Computed values

rev-vdW-DF2 predicts that the reaction Cu(dmap)* → Cu* + dmap* on Al-terminated θ-CuAl2(001) (dmap: 1-dimethylamino-2-propoxide) (remark: the saddle has no imaginary mode on a rigid slab; the surface itself rearranges) has a Cu–N distance in the transition state, breaking bond of 3.15 Å, a net Bader charge of the adsorbate at the transition state of -2.15 e and a ZPVE correction to the forward barrier height of -0.03 eV.